Crystal & Symmetry & System & Method & Remark & Result \\
\hline
hafnium iridium arsenide Hf$_{4}$IrAs & No. 124 & - & DFT-HSE06 & - & electronic density of states near the Fermi level (within about 0.4 eV) 0.656 states/eV per atom \\
Sn$_{4}$GeS$_{4}$Se$_{6}$ & No. 8 & - & DFT (LDA) & doubtful: it includes the strain energy of another functional's geometry & E$_{f}$ -0.34 eV atom⁻¹ \\
hafnium tungsten silicide HfWSi & - & (100)-oriented slab, about 10 Å thick, with Ta for the outermost Hf & DFT-PBEsol & - & WF 3.73 eV \\
intermetallic Pd$_{3}$In$_{7}$ & No. 229 & platinum at the palladium position (PtPd), 1 in 12 & DFT-PBEsol & - & electronic density of states near the Fermi level (within about 0.4 eV) 0.227 states/eV per atom \\
iron oxide Fe$_{9}$O$_{10}$ & No. 2 & neutral interstitial iron ($\mathrm{Fe_{i}}$), 38-atom cell & DFT-PBEsol & not the ground state & electronic density of states near the Fermi level (within about 0.4 eV) 0.676 states/eV per atom; DOS spin polarization near E$_{F}$ -54.96 %; total spin magnetic moment of the cell 77.68 μB; maximum spin magnetic moment on a single atom 3.572 μB \\
intermetallic V$_{9}$Mo$_{2}$ & No. 12 & - & HISS & doubtful: it relaxed to a cell whose proportions differ from the given one's by over 8% & electronic density of states near the Fermi level (within about 0.4 eV) 0.840 states/eV per atom \\
Sc2CoGa & - & (110) film, about 9 Å thick, with Ru for the outermost Ga & HSEsol & - & net magnetic moment μ 0.31 μ_B/atom \\
BaSr$_{3}$Sb$_{2}$O & No. 107 & - & DFT-r2SCAN & - & electron effective mass 0.23 mₑ \\
scandium carbide Sc$_{2}$C & No. 164 & vanadium at the scandium position, 1 in 18 & r2SCAN+SOC & doubtful: it includes the strain energy of another functional's geometry & substitution energy E$_{sub}$ 0.86 eV \\
calcium magnesium molybdenum oxide CaMgMo$_{2}$O$_{8}$ & No. 89 & - & HSE03 & doubtful: it includes the strain energy of another functional's geometry & alloy formation enthalpy from the P4/nbm parent compounds CaMoO$_{4}$ and MgMoO$_{4}$ 22.47 meV/atom \\
Pb$_{5}$CdSe$_{3}$Te$_{3}$ & No. 156 & sulfur at the tellurium position (STe) (site 3 of 3), 1 in 12 & DFT-PBEsol & - & substitution energy E$_{sub}$ -0.24 eV \\
sodium hafnium iodide Na$_{2}$HfI$_{6}$ & No. 148 & two-dimensional structure, 2 layers & GW (G₀W₀@r2SCAN) & - & calculated E$_{g}$^dir 4.805 eV \\
permingeatite (Cu$_{3}$SbSe$_{4}$) & - & hafnium at the antimony position (HfSb), 1 in 4 & DFT-PBEsol & - & substitution energy E$_{sub}$ -2.35 eV \\
intermetallic AgCu$_{3}$Ni$_{2}$Sn$_{2}$ & No. 166 & (11$\bar{2}$0) surface plane, 4.3 Å film & DFT (LDA) & - & WF 4.75 eV \\
hafnium oxide HfO$_{2}$ & No. 29 & yttrium at the hafnium position (YHf), 6.25% Y & DFT-r2SCAN & - & total spin magnetic moment of the cell 0.998 μB; maximum spin magnetic moment on a single atom 0.092 μB \\
strontium manganese fluoride SrMnF$_{6}$ & No. 166 & (11$\bar{2}$0) surface plane, 7.1 Å film & DFT-PBEsol & - & CBM depth below vacuum 5.81 eV \\
intermetallic Ti$_{4}$IrCu & No. 123 & - & MGGAC & - & calculated VBM–CBM gap 0.00 eV \\
Ag$_{2}$FeGeSe$_{4}$ & No. 6 & aluminum at the germanium position (AlGe), 1 in 4 & SOGGA & - & calculated occupied-unoccupied gap 0.000 eV \\
bixbyite In2O3 & Ia-3 & Hf substituting for In (site 1 of 2), 1 in 16 & DFT-r2SCAN & - & unit-cell parameter a 10.20 angstrom; average distance from the dopant site to its 6 nearest neighbors 2.095 angstrom; relative change in mean atomic volume 0.675 % \\
ordered In$_{0.8}$Al$_{0.2}$Sb & No. 22 & magnesium at the indium position (MgIn) (site 2 of 2), 1 in 12 & MACE-MPA-0 (machine-learned potential) & - & substitution energy E$_{sub}$ -0.23 eV \\
hafnium zirconium aluminum carbide HfZr$_{3}$Al$_{2}$C$_{2}$ & No. 156 & fluorine at the carbon position (FC) (next to 6 Zr), 1 in 8 & r2SCAN+SOC & - & electronic density of states near the Fermi level (within about 0.4 eV) 0.385 states/eV per atom \\
ordered Sn$_{0.375}$Si$_{0.625}$ & No. 115 & neutral missing silicon atom (VSi) (next to 4 Si), 32-atom cell & DFT-r2SCAN & - & calculated occupied-unoccupied gap 0.000 eV \\
intermetallic Mg$_{2}$AuAg & No. 123 & neutral missing gold atom (VAu), 32-atom cell & DFT-r2SCAN & - & average outward movement of the atoms coordinating the defect site -0.015 angstrom; maximum displacement of a host atom from its unrelaxed position 0.042 angstrom \\
niobium titanium carbide Nb$_{2}$Ti$_{3}$C$_{5}$ & No. 166 & - & r2SCAN+SOC & - & electronic density of states near the Fermi level (within about 0.4 eV) 0.281 states/eV per atom \\
hafnium titanium carbide Hf$_{2}$TiC$_{3}$ & No. 164 & neutral missing hafnium atom (VHf) (site 2 of 2), 48-atom cell, from the pure elements & PET-OMAD-S (machine-learned potential) & doubtful: the cell's symmetry or starting geometry may have kept it from a lower structure & formation energy 9.51 eV \\
intermetallic SrNiAl$_{2}$ & No. 63 & tin at the aluminum position (SnAl), 1 in 16 & DFT-HSE06 & - & electronic density of states near the Fermi level (within about 0.4 eV) 0.385 states/eV per atom \\
intermetallic V$_{3}$Mo & No. 225 & titanium at the molybdenum position ($\mathrm{Ti_{Mo}}$), 1 in 8 & HSE12 & - & electronic density of states near the Fermi level (within about 0.4 eV) 0.941 states/eV per atom \\
ordered In$_{0.5}$Ga$_{0.5}$P & No. 8 & (010) surface plane, 10.0 Å film & DFT-r2SCAN & - & CBM depth below vacuum 4.13 eV \\
YSc$_{3}$C$_{2}$S$_{2}$ & No. 156 & - & DFT-PBEsol & - & C33 268.3 GPa; C44 91.87 GPa; Poisson's ratio (Voigt–Reuss–Hill average) 0.216 \\
scandium copper selenide ScCuSe$_{2}$ & No. 10 & tellurium at the selenium position (TeSe) (next to 2 Cu and 3 Sc), 1 in 16 & DFT-r2SCAN & doubtful: it includes the strain energy of another functional's geometry & substitution energy E$_{sub}$ 0.95 eV \\
zirconium titanium gallium carbide ZrTi$_{5}$Ga$_{2}$C$_{2}$ & No. 38 & - & DFT-PBEsol & - & electronic density of states near the Fermi level (within about 0.4 eV) 0.692 states/eV per atom; highest Γ-point phonon frequency of the simulation cell 624.8 cm-1; alloy formation enthalpy from the Cmcm parent compounds Ti$_{3}$GaC and Zr$_{3}$GaC 10.80 meV/atom \\
intermetallic IrCo$_{4}$ & No. 87 & - & TASK & - & electronic density of states near the Fermi level (within about 0.2 eV) 0.903 states/eV per atom; DOS spin polarization near E$_{F}$ -73.40 %; maximum spin magnetic moment on a single atom 2.026 μB \\